## Ti₂WMoS₈ (space group No. 44), neutral tungsten antisite on the titanium site, 24-atom cell, from the pure elements
r2SCAN+rVV10 results
remark: doubtful: it includes the strain energy of another functional's geometry
formation enthalpy: 2.00 eV

## Hf₄AuC₂S (space group No. 187), neutral carbon monovacancy, 32-atom cell, from the pure elements
PET-MAD-S 1.6 (machine-learned potential) results
formation enthalpy: 3.07 eV

## Ca₂AuCuP₂ (space group No. 187), neutral phosphorus monovacancy (next to 3 Cu), 24-atom cell, from the pure elements
r2SCAN results
formation enthalpy: 4.05 eV

## ScTiN (space group No. 62), neutral scandium antisite on the titanium site, 24-atom cell, from the pure elements
MACE-MPA-0 (machine-learned potential) results
formation enthalpy: -0.02 eV

## MgB₂C₂ (space group No. 58), neutral carbon antisite on the boron site, 60-atom cell, from the pure elements
r2SCAN results
formation enthalpy: 1.76 eV

## InGa₅As₃Sb₃ (space group No. 25), neutral antimony monovacancy (site 3 of 3), 24-atom cell, from the pure elements
PBEsol results
formation enthalpy: 2.42 eV

## Mg₄ZrNb₃N₈ (space group No. 166), neutral magnesium monovacancy (site 1 of 2), 32-atom cell, from the pure elements
PET-MAD-S 1.6 (machine-learned potential) results
formation enthalpy: 2.62 eV

## AlSCl (space group P21/m), neutral Cl vacancy, 48-atom cell, from the pure elements
rVV10 results
formation enthalpy: 3.62 eV

## Al₅As₂Sb₃ (space group No. 8), neutral aluminum monovacancy (site 2 of 5), 70-atom cell, from the pure elements
BLYP results
remark: doubtful: it includes the strain energy of another functional's geometry
formation enthalpy: 3.24 eV

## Y₂RuNi₃Ga₄ (space group No. 115), neutral nickel monovacancy (4-fold site), 30-atom cell, from the pure elements
SevenNet-0 (machine-learned potential) results
formation enthalpy: 1.13 eV

## Cd₃Zn₃Se₅Te (space group No. 8), neutral cadmium monovacancy (site 2 of 3), 36-atom cell, from the pure elements
r2SCAN results
formation enthalpy: 3.42 eV

## Sr₃La₃Si₄ (space group No. 5), neutral strontium monovacancy (12-fold site), 30-atom cell, from the pure elements
r2SCAN results
formation enthalpy: 1.75 eV

## Sc₂IrInO₈ (space group No. 65), neutral oxygen monovacancy (next to 1 In and 2 Sc), 24-atom cell, from the pure elements
MACE-MPA-0 (machine-learned potential) results
formation enthalpy: 0.96 eV

## BaAl₂Sn₂ (space group No. 129), neutral tin antisite on the aluminum site (4-fold site), 30-atom cell, from the pure elements
HSE06 results
remark: doubtful: it includes the strain energy of another functional's geometry
formation enthalpy: 0.11 eV

## TiNbWN₃ (space group No. 174), neutral tungsten antisite on the titanium site, 36-atom cell, from the pure elements
PBEsol results
formation enthalpy: 2.87 eV

## CrTiZrN3 (space group I4mm), neutral N vacancy (next to 4 Cr, 1 Ti and 1 Zr), 30-atom cell, from the pure elements
r2SCAN+rVV10 results
formation enthalpy: 2.55 eV